According to r²SCAN, SrLa3Rh8 (R3m) has an atomic volume of 18.7 Å³ per atom.